DFT results

r²SCAN+U predicts that NpO6RbSb (Imma) has a ⟨q_Bader⟩(Rb) of 0.92 e, a ⟨q_Bader⟩(Np) of 2.90 e, a ⟨q_Bader⟩(Sb) of 3.12 e and a ⟨q_Bader⟩(O) of -1.16 e.
DFT (r2SCAN) predicts that Mn2NiCuN (P4/mmm) has a ⟨q_Bader⟩(Mn) of 0.89 e, a ⟨q_Bader⟩(Ni) of 0.18 e, a ⟨q_Bader⟩(Cu) of -0.44 e and a ⟨q_Bader⟩(N) of -1.52 e.
DFT (r2SCAN) gives Ba2Si3SnZn4 (P4mm) a ⟨q_Bader⟩(Ba) of 1.23 e, a ⟨q_Bader⟩(Zn) of 0.06 e, a ⟨q_Bader⟩(Sn) of -0.57 e and a ⟨q_Bader⟩(Si) of -0.71 e.
DFT (r2SCAN) predicts that Nd3TaO7 (Cmcm) has a ⟨q_Bader⟩(Nd) of 2.22 e, a ⟨q_Bader⟩(Ta) of 3.03 e and a ⟨q_Bader⟩(O) of -1.39 e.
r²SCAN+rVV10 predicts that K2CdPo2 (Ibam) has a ⟨q_Bader⟩(K) of 0.79 e, a ⟨q_Bader⟩(Cd) of 0.40 e and a ⟨q_Bader⟩(Po) of -0.99 e.
DFT (r2SCAN) gives MnNi3 (C2/m) a ⟨q_Bader⟩(Mn) of 0.59 e and a ⟨q_Bader⟩(Ni) of -0.20 e.
DFT (r2SCAN) predicts that CaLaInAl (F-43m) has a ⟨q_Bader⟩(Ca) of 1.31 e, a ⟨q_Bader⟩(La) of 1.16 e, a ⟨q_Bader⟩(In) of -1.26 e and a ⟨q_Bader⟩(Al) of -1.21 e.
DFT (r2SCAN) predicts that Ti5AuZn4 (Pmmm) has a ⟨q_Bader⟩(Ti) of 1.06 e, a ⟨q_Bader⟩(Au) of -1.55 e and a ⟨q_Bader⟩(Zn) of -0.93 e.
DFT (r2SCAN) gives AuTaZr (P4/nmm) a ⟨q_Bader⟩(Zr) of 1.40 e, a ⟨q_Bader⟩(Ta) of -0.37 e and a ⟨q_Bader⟩(Au) of -1.03 e.
DFT (r2SCAN) predicts that GaMn2N (C2/m) has a ⟨q_Bader⟩(Mn) of 0.95 e, a ⟨q_Bader⟩(Ga) of -0.35 e and a ⟨q_Bader⟩(N) of -1.55 e.
DFT (r2SCAN) predicts that Tm6ReO12 (R-3) has a ⟨q_Bader⟩(Tm) of 2.20 e, a ⟨q_Bader⟩(Re) of 2.88 e and a ⟨q_Bader⟩(O) of -1.34 e.
DFT (r2SCAN) gives HfMg2Sn (P4/mmm) a ⟨q_Bader⟩(Mg) of 1.43 e, a ⟨q_Bader⟩(Hf) of -0.57 e and a ⟨q_Bader⟩(Sn) of -2.29 e.
DFT (r2SCAN) gives BaSrB2O5 (P21/c) a ⟨q_Bader⟩(Ba) of 1.65 e, a ⟨q_Bader⟩(Sr) of 1.65 e, a ⟨q_Bader⟩(B) of 2.40 e and a ⟨q_Bader⟩(O) of -1.62 e.
DFT (r2SCAN) predicts that ScTiB4 (P6/mmm) has a ⟨q_Bader⟩(Sc) of 1.53 e, a ⟨q_Bader⟩(Ti) of 1.59 e and a ⟨q_Bader⟩(B) of -0.78 e.
DFT (r2SCAN) gives BaIn2Pd4 (I4/mcm) a ⟨q_Bader⟩(Ba) of 1.26 e, a ⟨q_Bader⟩(Pd) of -0.56 e and a ⟨q_Bader⟩(In) of 0.50 e.
DFT (r2SCAN) gives Ga10NiSr3 (Pmmm) a ⟨q_Bader⟩(Sr) of 1.35 e, a ⟨q_Bader⟩(Ni) of -0.53 e and a ⟨q_Bader⟩(Ga) of -0.35 e.
DFT (r2SCAN) gives MgO6SnY2 (R3) a ⟨q_Bader⟩(Y) of 2.24 e, a ⟨q_Bader⟩(Mg) of 1.76 e, a ⟨q_Bader⟩(Sn) of 2.51 e and a ⟨q_Bader⟩(O) of -1.46 e.
DFT (r2SCAN) gives Y4PNSe2 (P2/m) a ⟨q_Bader⟩(Y) of 1.78 e, a ⟨q_Bader⟩(P) of -2.08 e, a ⟨q_Bader⟩(N) of -2.06 e and a ⟨q_Bader⟩(Se) of -1.49 e.
r²SCAN+rVV10 predicts that C9H6N2OS2 (P-1) has a ⟨q_Bader⟩(C) of 0.27 e, a ⟨q_Bader⟩(H) of 0.16 e, a ⟨q_Bader⟩(O) of -1.21 e, a ⟨q_Bader⟩(N) of -1.30 e and a ⟨q_Bader⟩(S) of 0.23 e.
DFT (r2SCAN) predicts that HfZn2Zr (P4/mmm) has a ⟨q_Bader⟩(Hf) of 1.08 e, a ⟨q_Bader⟩(Zr) of 1.08 e and a ⟨q_Bader⟩(Zn) of -1.08 e.
DFT (r2SCAN) predicts that AuCa6Cu2 (Immm) has a ⟨q_Bader⟩(Cu) of -1.76 e and a ⟨q_Bader⟩(Au) of -2.53 e.
DFT (r2SCAN) gives Mn11TiZr (Cm) a ⟨q_Bader⟩(Zr) of 1.40 e, a ⟨q_Bader⟩(Ti) of 1.03 e and a ⟨q_Bader⟩(Mn) of -0.22 e.
r²SCAN+rVV10 predicts that Al2Cl8InLi (P-3m1) has a ⟨q_Bader⟩(Li) of 0.92 e, a ⟨q_Bader⟩(In) of 0.85 e, a ⟨q_Bader⟩(Al) of 2.47 e and a ⟨q_Bader⟩(Cl) of -0.84 e.
DFT (r2SCAN) predicts that Al4CaNi2Sc (Amm2) has a ⟨q_Bader⟩(Ca) of 1.30 e, a ⟨q_Bader⟩(Sc) of 1.53 e, a ⟨q_Bader⟩(Ni) of -3.10 e and a ⟨q_Bader⟩(Al) of 0.84 e.
r²SCAN+rVV10 predicts that C11H12O2S2 (P21) has a ⟨q_Bader⟩(C) of -0.08 e, a ⟨q_Bader⟩(H) of 0.07 e, a ⟨q_Bader⟩(O) of -1.33 e and a ⟨q_Bader⟩(S) of 1.34 e.
DFT (r2SCAN) gives AlPdTh (P-62m) a ⟨q_Bader⟩(Th) of 1.57 e, a ⟨q_Bader⟩(Pd) of -2.08 e and a ⟨q_Bader⟩(Al) of 0.51 e.
DFT (r2SCAN) gives Co3Se8 (R-3) a ⟨q_Bader⟩(Co) of 0.55 e and a ⟨q_Bader⟩(Se) of -0.21 e.
DFT (r2SCAN) gives Cu5Pd12Sr2 (R-3m) a ⟨q_Bader⟩(Sr) of 1.42 e, a ⟨q_Bader⟩(Pd) of -0.32 e and a ⟨q_Bader⟩(Cu) of 0.19 e.
DFT (r2SCAN) predicts that CaCu2Ga5 (Immm) has a ⟨q_Bader⟩(Ca) of 1.41 e, a ⟨q_Bader⟩(Cu) of -0.52 e and a ⟨q_Bader⟩(Ga) of -0.07 e.
DFT (r2SCAN) predicts that Ga2In2Sn (C2/m) has a ⟨q_Bader⟩(In) of 0.14 e, a ⟨q_Bader⟩(Ga) of -0.07 e and a ⟨q_Bader⟩(Sn) of -0.12 e.
r²SCAN+U gives CuF6Rb2Zn (Pmmm) a ⟨q_Bader⟩(Rb) of 0.90 e, a ⟨q_Bader⟩(Cu) of 1.46 e, a ⟨q_Bader⟩(Zn) of 1.51 e and a ⟨q_Bader⟩(F) of -0.80 e.
r²SCAN+U predicts that CaMn2O6Sr (I-42m) has a ⟨q_Bader⟩(Sr) of 1.61 e, a ⟨q_Bader⟩(Ca) of 1.62 e, a ⟨q_Bader⟩(Mn) of 2.02 e and a ⟨q_Bader⟩(O) of -1.21 e.